Si-terminated bare CoSi₂(111) surface (outermost trilayer Si-Co-Si), surface Co atom (bonded to 7 Si, and to Al of the adsorbate; 0.6 Å below the adsorbate-free surface's top heavy atom; one of 3 alike) beside reacted AlEt3 (split into C2H5Al (on Co and Si) and 2 × C2H5 (on Si)), 0.91 nm⁻² coverage / RPBE ΔSCF on r2SCAN+rVV10 geometries (remark: its lab check passed, but had no case like this; its calibration, in a metal, may not carry over; other products may be lower) / cobalt 2p3/2 electron binding energy below the Fermi level after calibration against a single experimental peak 778.28 eV
bare Co(0001), surface Co atom (bonded to 9 Co, and to Si of the adsorbate; level with the adsorbate-free surface's top heavy atom; one of 3 alike) beside reacted SiH2I2 (split into SiH (on Co), H (on Co) and 2 × I (on Co)), coverage 1.19 per nm² / PBEsol ΔSCF on r2SCAN+rVV10 geometries (remark: its lab check passed, but had no case like this; its calibration, in a metal, may not carry over; other products may be lower; about the mean of a spin-split line) / cobalt 2p3/2 electron binding energy below the Fermi level after calibration against a single experimental peak 778.20 eV
pristine Ru(0001), Co atom (bonded to 7 C, and to 2 Ru of the surface) of intact adsorbed CoCp(CO)2, 0.99 nm⁻² coverage / PBEsol ΔSCF on r2SCAN+rVV10 geometries (remark: its lab check passed, but had no case like this; its calibration, in a metal, may not carry over; at best metastable, as a reacted form is lower; less sure for a transition metal in a compound) / cobalt 2p3/2 electron binding energy below the Fermi level after calibration against a single experimental peak 779.11 eV